Simulation summary

Q: What does r²SCAN give for a missing Ge atom (VGe) in zinc-blende Si0.5Ge0.5 in F-43m (atomically ordered alloy, net magnetization 0 μB/cell (q = 0), 1 μB/cell (q = -1)) (remark: the same atoms are lower as another defect; the spin is unsure)?
A: The mass-weighted displacement ΔQ between charge states 0 and -1 is 3.25 amu^½ Å and the largest single-atom relaxation between charge states 0 and -1 is 0.19 Å.

Q: What does PBEsol on rescaled r2SCAN geometries give for a freestanding 1.02 nm (001) film of TiAl in P4/mmm (hkl in the 4-atom cell basis, number of atomic layers = 5, both surfaces terminated by Al) (remark: this method missed its lab check on elements' work functions)?
A: The Φ is 4.21 eV.

Q: What does r2SCAN+rVV10 give for wurtzite AlN alloyed with Ca and Zr at 8.33% and 8.33% of the cation sites, respectively ((0001) monodomain film, in-plane biaxial strain +1%, a single quasi-random Al40Ca4Zr4N48 configuration) (remark: not checked against measurements)?
A: The second-order elastic constant C11 is 315 GPa, the second-order elastic constant C12 is 129 GPa, the second-order elastic constant C13 is 115 GPa, the second-order elastic constant C33 is 266 GPa and the second-order elastic constant C44 is 104 GPa.

Task: estimate the r2SCAN+rVV10 result for tetragonal (P42/nmc) HfO2:Ca with Ca at a cation-site fraction of 3.12% and compensating V_O at an O-site fraction of 1.56% (in-plane lattice fixed to the polar phase's (001) plane at 0% biaxial strain, most stable orientation of this phase, one Hf31CaO63 special quasirandom structure).
Answer: Born effective charge Z* of Ca (average) 2.54 e, Born effective charge Z* of Hf (average) 5.22 e and Born effective charge Z* of O (average) -2.61 e

Q: What does HSE06 on r2SCAN geometries give for an O atom (bonded to 2 In, 1 Ga and 1 Zn; 3.93 Å from the defect) at interstitial H (charge -1; as H on metal; nearest metals In at 1.8 Å, In at 2.2 Å, Ga at 2.9 Å, In at 3.0 Å and Zn at 3.7 Å) in a-InGaZnO (In:Ga:Zn = 3:1:1) (remark: such values missed their lab check; a learned potential made the glass; usually not the lowest form at this charge; includes a lasting rearrangement of the glass)?
A: The C_Q(¹⁷O) is -2.16 MHz.

Q: What does LAK on r2SCAN geometries give for an In atom (neighbours O at 2.09, 2.14 and 2.17 Å; H at 2.25 Å; nearest metal Zn at 2.79 Å; 1.63 Å from the defect) with the most spin in its sphere at an O vacancy holding one H (charge 0; as H on metal; the missing O was bonded to 1 In and 3 Zn; nearest metals In at 1.6 Å, Zn at 2.2 Å, Zn at 2.3 Å, Zn at 3.0 Å and In at 3.2 Å) in amorphous InGaZnO4 (a-InGaZnO4) (remark: a learned potential made the glass; it may ionize in a larger cell; this form is never the stable one in HSE06)?
A: The s-projected atomic spin population (PAW sphere) is 0.138 electrons, the α minus β p-electron population in the atom's PAW sphere is 0.070 electrons and the d spin density integrated over the atom's PAW sphere is 0.000 electrons.

Task: estimate the ωB97M-V/SMD//B3LYP-D4 result for the aqueous process yielding P(O)(OH)2(OGe(OH)2(GeH3)) + GeH4 from H3PO4 + Ge(OH)2(GeH3)2 (1 M in pure H2O, no dissociation, no explicit solvent waters) (remark: checked against only a few measurements).
Answer: Gibbs free energy of reaction at 25 °C -34.8 kJ/mol and ΔE_rxn (electronic) -38.6 kJ/mol

Task: estimate the transition-state theory on r2SCAN+rVV10 result for the reaction [C4H9S]* + Ru(tmm)(CO)3 → [C4H9S]Ru(tmm)(CO)2* + CO (Ru(tmm)(CO)3 = tricarbonyl(trimethylenemethane)ruthenium) at a full inhibitor layer of butanethiol (bound by BuSH → C4H9S* + ½ H2; 6.1 per nm²), less one molecule per cell, on bare Cu(111) slab (in-plane cell area 1.48 nm², pressure of the gas 10 Pa) (remark: not checked against measurements; a higher saddle may lie on the way; from a constrained structure, not a true saddle; with estimated vibrations).
Answer: Arrhenius activation energy of the surface reaction starting from the adsorbed state at 250 °C 2.84 eV, log10 of the attempt frequency for reaction from the adsorbed state in s⁻¹ at 250 °C 13.0, log10 of the first-order rate constant for reaction of the adsorbed species, in s⁻¹, at 250 °C -14.3, base-10 logarithm of the reverse rate coefficient in s⁻¹ at 250 °C 2.0 and base-10 logarithm of the reactive sticking coefficient, 250 °C -27.5

Q: What does a collision-limit estimate on CCSD(T)//PBE0-D3(BJ) give for the gas-phase reaction MgPhCl → MgCl + Ph (remark: not checked against measurements)?
A: The log₁₀ of the upper-bound high-pressure-limit rate coefficient in s⁻¹ at 200 °C is -15.5, the log₁₀ of the upper-bound high-pressure-limit rate coefficient in s⁻¹ at 300 °C is -9.6 and the log₁₀ of the upper-bound high-pressure-limit rate coefficient in s⁻¹ at 400 °C is -5.5.

Task: estimate the r2SCAN+rVV10 result for the reaction O-SiMe3* + SiCl4 → O-SiCl3* + SiMe3Cl (inhibitor's displacement; following O-H* + SiMe3(NMe2) → O-SiMe3* + HNMe2; the grafted Si is bonded to one O of the surface) on hydroxylated α-cristobalite SiO2(101) with 4.9 single silanols per nm² (surface cell area 1.63 nm²).
Answer: d(Si–O) at the TS (bond formed) 1.72 Å, d(Si–Cl) at the TS (bond formed) 2.94 Å, transition-state interatomic distance of the Si–O bond broken in the reaction 2.35 Å, transition-state interatomic distance of the Si–Cl bond broken in the reaction 2.24 Å and lower-bound estimate of the transition structure's imaginary frequency 129 cm^-1

Task: estimate the r²SCAN result for an In atom (bonded to 6 O; 3.54 Å from the defect) at an O vacancy holding two H (charge +2; as one H on metal and a hydroxyl; the missing O was bonded to 2 In and 2 Zn; nearest metals Zn at 2.0 Å, In at 2.1 Å, In at 2.6 Å, Zn at 3.0 Å and Zn at 3.0 Å) in amorphous ternary oxide containing indium and zinc in a mole ratio of 1 to 2 (remark: not checked against measurements; a learned potential made the glass; without the cell's charged background, about 0.2 eV higher per unit of positive charge; with the core hole its sign may differ).
Answer: initial-state In 1s core-level binding energy shift relative to the In average in the defect-free film 0.27 eV and initial-state chemical shift of the In 1s XPS binding energy from the same atom's defect-free value 0.00 eV

Task: estimate the HSE06 result for Ti at an interstitial site (Ti_i) in β-Si3N4 (ground-state configuration along the migration path) (remark: not checked against measurements).
Answer: defect relaxation volume in charge state +2 at E_F = E_VBM 2.8 Å^3 and defect relaxation volume in charge state +2 at E_F = E_CBM 7.2 Å^3

Q: What does DD-PBE0 give for interstitial hydrogen in amorphous indium gallium zinc oxide (In:Ga:Zn = 2:1:2) (28 potential electron traps sampled, Fermi level at the conduction band bottom) (remark: a learned potential made the glass)?
A: The percentage of sites whose stable charge state is +1 is 96 % and the percentage of sites whose stable charge state is -1 is 4 %.

Q: What does r2SCAN on r2SCAN+rVV10 geometries give for intact adsorbed Al(NMe2)3 on clean RuAl(110) surface (coverage 1.00 × 10¹⁴ cm⁻²)?
A: The work function after adsorption is 3.51 eV.

Q: What does PW6B95-D3(BJ)//ωB97X-D3(BJ) give for the reactant complex of the gas-phase reaction HfCpCl3 + Si(NH2)3 → HfCpCl2 + SiCl(NH2)3 (doublet; second reactant: a molecular model of a K centre, which is a threefold Si with an unpaired electron; surface modeled: silicon nitride) (remark: not checked against measurements; strong spin-orbit coupling is left out)?
A: The H_rel (298 K, separated reactants as zero) is -117.2 kJ/mol.

Task: estimate the r2SCAN+rVV10 result for Al0.67Sc0.33N (wurtzite), Gd content 8.33% of cation sites (σ = 0, monodomain, single SQS configuration, Al28Sc16Gd4N48).
Answer: e33^clamped-ion -0.52 C/m2, ion-relaxation contribution to e33 3.01 C/m2 and frozen-ion elastic constant C33 348 GPa

Task: estimate the r2SCAN+rVV10 result for a loss peak (mostly the antisymmetric N-H stretch of weakly hydrogen-bonded NH2 bonded to Al) in the infrared difference spectrum (after less before, reacting groups only, field normal to the surface, 20 cm-1 line width) of the step N-H* + HfCl4 → N-HfCl3* + HCl on AlN(10-10) with all Al on-top sites singly occupied by NH2 and all N on-top sites by H (0.9 nm² supercell) (remark: noisy force constants; the product may have lower forms).
Answer: harmonic frequency ω 3556 cm^-1

Q: What does r2SCAN-D4/SMD//B3LYP-D4 give for the aqueous cleavage of the Si-O bond of Si(C3H7)(OH)2-OSiH3 (a cluster model of a low-k film or a silane's monolayer) by water (associative reaction in pure water with 3 more waters included explicitly) (remark: this method missed its lab check)?
A: The Δ‡G at 25 °C (greatest increase from the reactants or any preceding local minimum) is 99.8 kJ/mol and the log10 k (Eyring, per bond, k in s⁻¹, 25 °C, pure water) is -4.7.

Task: estimate the CCSD(T)//PBE0-D3(BJ) result for the gas-phase reaction Ru(EtCp)2 + NH3 → Ru(EtCp)(NH2) + EtCpH (remark: not checked against measurements; the saddle lies below the separated products; the barrier from the reactants' complex may be much higher).
Answer: single-step enthalpy of the transition state relative to separated reactants at 298 K 230.2 kJ/mol

Task: estimate the PBE0-D3(BJ)/SMD//B3LYP-D4 result for the aqueous reaction of water with the GaAs model cluster Ga(OH)2(H2O)-AsH2 that breaks the Ga–As bond (+4 explicit H2O, pure H2O, hydrolysis) (remark: this method missed its lab check; the metal has fewer neighbors than in many solids, so may react far more easily than its film; the metal may hold too few waters; ωB97M-V's barriers on metals are below measured ones).
Answer: Δ‡G at 25 °C (greatest increase from the reactants or any preceding local minimum) 71.9 kJ/mol and log10 k (Eyring, per bond, k in s⁻¹, 25 °C, pure water) 0.2

Q: What does ωB97X-D3(BJ) give for gaseous MoCl3(NH2)⁺ (doublet, cation of: amidotrichloromolybdenum)?
A: The Hirshfeld charge q(Mo) is 0.82 e, the Hirshfeld q_min(Cl) is 0.01 e, the most positive Hirshfeld charge on a single Cl atom is 0.02 e, the total Hirshfeld charge of the coordinated NH2 group is 0.15 e, the Hirshfeld spin population on the Mo atom is 0.79 and the min. Hirshfeld spin on one Cl atom is 0.05.

Task: estimate the r²SCAN result for an O atom (bonded to 2 Ga and 2 Zn; to 2 Ga and 1 Zn without the defect; 2.50 Å from the defect) at an O vacancy holding one H (charge -1; as H on metal; the missing O was bonded to 1 Ga and 3 Zn; nearest metals Ga at 1.5 Å, Zn at 1.7 Å, Zn at 1.8 Å, Zn at 2.0 Å and Ga at 3.3 Å) in amorphous ternary oxide containing gallium and zinc in a mole ratio of 1 to 1 (remark: such values missed their lab check; a learned potential made the glass; metals trap two of the electrons, and in HSE06 such forms are almost never as stable as charge +1).
Answer: C_Q(¹⁷O) 4.94 MHz and asymmetry parameter of the nuclear quadrupole interaction 0.88

Task: estimate the optB88-vdW//rev-vdW-DF2 result for the reaction Mo((CH3)3CN)* → Mo(CH3C(CH2)(CH3)N)* + H* on Si-terminated Mo3Si(110) (remark: the same calculation in rev-vdW-DF2 missed its lab check; the barrier may be too low, as DFT didn't follow the whole path).
Answer: activation energy (E_a) relative to the adsorbed reactant state 0.88 eV

Q: What does DD-PBE0 on HSE06 geometries give for a pair made of the O self-interstitial and H at an interstitial site (O_i–H_i) in monoclinic HfO2 in P21/c (charge 0, spin 1/2, about C1 symmetry, nucleus: Hf with 7 O at 2.04 to 2.24 Å, 4.32 Å from the atom with the most spin) (remark: this charge is never the stable one; the isotropic part lacks core polarization)?
A: The ¹⁷⁷Hf Fermi contact hyperfine interaction is 6.88 MHz and the dipolar ¹⁷⁷Hf hyperfine coupling constant T (A∥ = a_iso + 2T) is 1.14 MHz.

Task: estimate the ωB97M-V/C-PCM//B3LYP-D4 result for acid hydrolysis of the Ga–P bond in the GaP cluster model GaCl2(H2O)-PH2 by aqueous H3O⁺ (microsolvated by 3 additional H2O, c(etchant) = 1 mol/L, bond hydrolysis) (remark: this method missed its lab check; includes the metal's uptake of water; the metal may hold too few waters).
Answer: Gibbs free energy of the reactant complex relative to the separated reactants at 25 °C 33.7 kJ/mol, Gibbs free energy change from the isolated reactants to the first transition state, which involves hydrogen transfer, at 25 °C 57.4 kJ/mol, ΔG of INT relative to isolated reactants at 25 °C (bond uncleaved, no new non-water ligand on the metal) 7.7 kJ/mol, Gibbs energy of the Ga–P cleavage transition state (TS2) at 25 °C measured from the reactants at infinite separation 13.6 kJ/mol and G(product complex) − G(separated reactants) at 25 °C 8.8 kJ/mol

Q: What does HSE06 on r2SCAN geometries give for an O atom (bonded to 1 In and 4 Zn at 1.91 to 2.31 Å) in amorphous ternary oxide containing indium and zinc in a mole ratio of 1 to 5 (melt-quench model no. 2, without defects) (remark: such values missed their lab check; a learned potential made the glass)?
A: The C_Q(¹⁷O) is 2.62 MHz.

Task: estimate the RPBE + transition-state theory with r2SCAN vibrations result for the Al3Hf(101) surface Al vacancy (D022, Al-terminated) (unreconstructed surface, lowest-energy termination) (remark: the same calculation in r2SCAN missed its lab check on pure metals' adatoms).
Answer: log10 of the defect diffusion coefficient along [010] in cm²/s at 300 °C -5.9, log10 of the surface diffusion coefficient for mass transport times layer thickness, δD_s in cm³/s, at 100 °C along [010] for the stoichiometric crystal -17.9, log10 of the surface diffusion coefficient for mass transport times layer thickness, δD_s in cm³/s, at 300 °C along [010] for the stoichiometric crystal -15.0 and log10 of the surface diffusion coefficient for mass transport times layer thickness, δD_s in cm³/s, at 400 °C along [010] for the stoichiometric crystal -14.2

Q: What does HSE06 give for polar orthorhombic ZrO2 whose cation sites are 6.25% Al and 3.12% Ce, with 1.56% of the O sites vacant to compensate (zero stress, single Zr29Al2CeO63 SQS, single domain, axis 1 ∥ long axis, axis 3 ∥ P (fluorite reference)) (remark: not checked against measurements)?
A: The piezoelectric stress constant e33 is -1.39 C/m2, the piezoelectric stress constant e31 is -1.60 C/m2, the piezoelectric stress constant e32 is -1.58 C/m2, the piezoelectric stress constant e15 is -0.20 C/m2 and the piezoelectric stress constant e24 is 0.77 C/m2.

Task: estimate the harmonic transition-state theory on optB88-vdW//rev-vdW-DF2 result for HCHO(a) → CH2(a) + O(a) on the Ru(10-11) facet (remark: the same calculation in rev-vdW-DF2 missed its lab check on barriers).
Answer: log10 of the rate constant of the forward reaction in s⁻¹ at 200 °C 6.7, log10 of the rate constant of the forward reaction in s⁻¹ at 300 °C 7.9, log10 of the rate constant of the forward reaction in s⁻¹ at 400 °C 8.7, lg(k_rev/s⁻¹) at 300 °C, site-normalised, unit coverages -0.5 and log10 of the reaction probability per gas-surface collision at 300 °C 0.0

Q: What does PBEsol on HSE06 geometries give for Cu replacing Ti (CuTi) in anatase (TiO2) (charge 0, spin 3/2, about C2v symmetry, nucleus: O with 2 Ti at 1.92 Å and 1 Cu at 1.97 Å, 1.97 Å from the atom with the most spin) (remark: a lower, rearranged state exists; the sign means little, as η is near 1)?
A: The ¹⁷O quadrupole coupling constant is -3.18 MHz.

Task: estimate the r2SCAN+rVV10//rev-vdW-DF2 result for the surface dissociation step C2H4(ad) → 2 CH2(ad) on molybdenum(111) (remark: the same calculation in rev-vdW-DF2 missed its lab check).
Answer: activation energy (E_a) relative to the adsorbed reactant state 0.99 eV and E_TS − E(gas-phase reactant) -0.80 eV

Task: estimate the ωB97X-D3(BJ) result for gaseous FeCp(SiH3)(CO) (name: carbonyl(cyclopentadienyl)(silyl)iron).
Answer: Hirshfeld spin population on the SiH₃ ligand -0.04 and Hirshfeld ρ_s(CO ligand) -0.06